Calculated properties

We ran LDA on Ba$_{2}$SrIrSe$_{6}$ (barium strontium iridium selenide) (Fm$\bar{3}$m) (remark: doubtful: a missing or small moment may come from starting with too little spin, or none) and found that its DOS within ~0.2 eV of E$_{F}$ is 1.342 states/eV per atom.
We ran HSE06 on Ti$_{3}$HfCN$_{3}$ (P4/mmm) and found that its DOS within ~0.2 eV of E$_{F}$ is 0.294 states/eV per atom, its Hill shear modulus is 200.6 GPa, its VRH Young's modulus is 489.1 GPa, its elastic stiffness coefficient c$_{11}$ is 593.4 GPa, its elastic stiffness coefficient c$_{12}$ is 157.2 GPa and its elastic stiffness coefficient c$_{13}$ is 140.7 GPa.
We ran rev-vdW-DF2 on Co4Ni4N (I4/mmm) (+1.2% uniaxial strain along [001]) and found that its DOS within ~0.2 eV of E$_{F}$ is 1.450 states/eV per atom, its near-E$_{F}$ spin polarization is -60.76 % and its maximum spin magnetic moment on a single atom is 1.192 Bohr magnetons.
When Cd$_{5}$SSe$_{3}$Te (R3m) is calculated with r2SCAN, the DOS within ~0.2 eV of E$_{F}$ is 0.115 states/eV per atom.
When VZnCd2In3 (C2/m) is calculated with r²SCAN+rVV10, the DOS within ~0.2 eV of E$_{F}$ is 0.343 states/eV per atom.
We ran r²SCAN+D3(BJ) on Bi3Se4 (R-3m) (at 0.5 GPa) and found that its DOS within ~0.2 eV of E$_{F}$ is 0.387 states/eV per atom.
When Nb3MoN4 (P-6m2) (+0.5% biaxial strain in the (0001) plane) is calculated with PBEsol, the DOS within ~0.2 eV of E$_{F}$ is 0.279 states/eV per atom, the strain energy E$_{s}$ is 0.964 meV per atom and the mean in-plane stress σ$_{∥}$ (positive = tensile) is 3.576 GPa.
When Ti$_{5}$In$_{3}$ intermetallic (Cmmm) is calculated with LDA, the DOS within ~0.2 eV of E$_{F}$ is 1.220 states/eV per atom.
We ran LDA on Y2Co5Sb2 (P4/mmm) and found that its DOS within ~0.2 eV of E$_{F}$ is 1.030 states/eV per atom, its near-E$_{F}$ spin polarization is -63.55 %, its Hill shear modulus is 26.11 GPa, its VRH Young's modulus is 73.44 GPa, its elastic stiffness coefficient c$_{11}$ is 146.4 GPa and its elastic stiffness coefficient c$_{12}$ is 114.8 GPa.
When MgIn intermetallic (C2/m) is calculated with TPSS, the DOS within ~0.2 eV of E$_{F}$ is 0.426 states/eV per atom.
We ran WC on Ti$_{3}$VCrN$_{5}$ (titanium vanadium chromium nitride) (R3m) ((0001)-plane biaxial strain: +2%) and found that its DOS within ~0.2 eV of E$_{F}$ is 0.498 states/eV per atom, its near-E$_{F}$ spin polarization is -1.54 % and its maximum spin magnetic moment on a single atom is 2.051 Bohr magnetons.
We ran HSE12s on Hf$_{2}$Ti$_{4}$NiSb (hafnium titanium nickel antimonide) (Pm) ((100)-plane biaxial strain: +1.6%) and found that its DOS within ~0.2 eV of E$_{F}$ is 0.756 states/eV per atom, its strain energy E$_{s}$ is 6.421 meV per atom and its mean in-plane stress σ$_{∥}$ (positive = tensile) is 3.496 GPa.
We ran r2SCAN on La6C2SnSb (Fm-3m) and found that its DOS within ~0.2 eV of E$_{F}$ is 0.610 states/eV per atom, its Hill shear modulus is 42.69 GPa, its VRH Young's modulus is 105.5 GPa, its elastic stiffness coefficient c$_{11}$ is 138.1 GPa, its elastic stiffness coefficient c$_{12}$ is 30.69 GPa and its elastic stiffness coefficient c$_{44}$ is 36.60 GPa.
We ran LDA on YHfCoGe2 (I-4m2) and found that its DOS within ~0.2 eV of E$_{F}$ is 0.733 states/eV per atom and its maximum spin magnetic moment on a single atom is 0.000 Bohr magnetons.
When TiWRu2Si4 (P2/m) (on the lattice of TiWNi2Si4) is calculated with r2SCAN, the DOS within ~0.2 eV of E$_{F}$ is 0.591 states/eV per atom.
We ran HISS+SOC on Mg$_{3}$NbAu$_{4}$ intermetallic (P4/mmm) ((001)-plane biaxial strain: +2%) (remark: doubtful: the k-mesh, or the interpolation on it, may be too coarse) and found that its DOS within ~0.2 eV of E$_{F}$ is 0.327 states/eV per atom.
When Cu$_{2}$NiAl$_{3}$ intermetallic (P4/mmm) is calculated with optPBE-vdW, the DOS within ~0.2 eV of E$_{F}$ is 0.226 states/eV per atom, the Hill shear modulus is 34.99 GPa, the VRH Young's modulus is 95.84 GPa, the elastic stiffness coefficient c$_{11}$ is 146.3 GPa, the elastic stiffness coefficient c$_{12}$ is 95.62 GPa and the elastic stiffness coefficient c$_{13}$ is 126.1 GPa.
We ran r2SCAN on La$_{2}$Co$_{2}$Ga intermetallic (R$\bar{3}$m) and found that its DOS within ~0.2 eV of E$_{F}$ is 1.230 states/eV per atom.
We ran WC on cubic Laves phase TaCr$_{2}$ and found that its DOS within ~0.2 eV of E$_{F}$ is 1.028 states/eV per atom.
When ScSiO (C2/m) (same cell size and shape as LaSiO) is calculated with r2SCAN, the DOS within ~0.2 eV of E$_{F}$ is 0.230 states/eV per atom.
We ran optB88-vdW on SnTa$_{2}$S$_{2}$Se$_{4}$ (P3m1) and found that its DOS within ~0.2 eV of E$_{F}$ is 0.583 states/eV per atom.
We ran revTPSS on CoNi5Al (I4mm) and found that its DOS within ~0.2 eV of E$_{F}$ is 1.147 states/eV per atom, its near-E$_{F}$ spin polarization is -66.08 % and its maximum spin magnetic moment on a single atom is 1.777 Bohr magnetons.
When BaCaTaNbO$_{6}$ (F$\bar{4}$3m) ([001] axis strained uniaxially by +2%) is calculated with SOGGA, the DOS within ~0.2 eV of E$_{F}$ is 0.252 states/eV per atom, the strain energy E$_{s}$ is 5.074 meV per atom and the uniaxial stress (tension positive) is 6.271 GPa.
When Sc4PSeS2 (P2/m) (+2% biaxial strain in the (100) plane) is calculated with LDA, the DOS within ~0.2 eV of E$_{F}$ is 0.465 states/eV per atom.
We ran r2SCAN on Ru4Pt (Immm) and found that its DOS within ~0.2 eV of E$_{F}$ is 0.813 states/eV per atom.
When FeSi (P6/mmm) is calculated with LDA, the DOS within ~0.2 eV of E$_{F}$ is 0.750 states/eV per atom, the near-E$_{F}$ spin polarization is -62.61 % and the maximum spin magnetic moment on a single atom is 1.071 Bohr magnetons.
When HfFeAl5 (P4/mmm) (-2.4% biaxial strain in the (110) plane) is calculated with rSCAN (remark: doubtful: the average over energy may be far from the value at the Fermi level itself, and can even change the other way), the DOS within ~0.2 eV of E$_{F}$ is 0.354 states/eV per atom.
When CoNb6 (I4/mmm) (-0.75% uniaxial strain along [001]) is calculated with TASK, the DOS within ~0.2 eV of E$_{F}$ is 0.953 states/eV per atom.
We ran PBEsol on CrIr$_{7}$ intermetallic (Fm$\bar{3}$m) and found that its DOS within ~0.2 eV of E$_{F}$ is 0.895 states/eV per atom, its near-E$_{F}$ spin polarization is 11.05 %, its Hill shear modulus is 234.3 GPa, its VRH Young's modulus is 577.5 GPa, its elastic stiffness coefficient c$_{11}$ is 606.0 GPa and its elastic stiffness coefficient c$_{12}$ is 236.4 GPa.
We ran rev-vdW-DF2 on Pd$_{3}$WSSe$_{4}$ (P3m1) and found that its DOS within ~0.2 eV of E$_{F}$ is 0.579 states/eV per atom.
We ran MS-PBEl on NbCr$_{3}$Al$_{2}$C$_{2}$ (niobium chromium aluminum carbide) (P3m1) and found that its DOS within ~0.2 eV of E$_{F}$ is 0.584 states/eV per atom.
When Ti8Ni (I4/mmm) is calculated with r2SCAN, the DOS within ~0.2 eV of E$_{F}$ is 1.691 states/eV per atom.